Simulation summary

Formula  Case  Theory  Remark  Result
melt-quenched amorphous InGaZnO4 (quench rate 3 K/ps)  Ga atom (bonded to 4 O at 1.84 to 1.91 Å), pristine, quenched model 8  HSE06 on r²SCAN geometries  such values missed their lab check; a learned potential made the glass  gallium-71 quadrupolar coupling C_Q -21.6 MHz
amorphous-phase Ga2O3  Ga atom (bonded to 6 O; to 5 O without the defect; 3.71 Å from the defect) at an O vacancy holding one H (charge +1; as H on metal; the missing O was bonded to 3 Ga; nearest metals Ga at 1.9 Å, Ga at 2.2 Å, Ga at 2.3 Å, Ga at 3.3 Å and Ga at 3.7 Å)  r2SCAN meta-GGA  such values missed their lab check; a learned potential made the glass  gallium-71 quadrupolar coupling C_Q 13.2 MHz; EFG asymmetry parameter η 0.44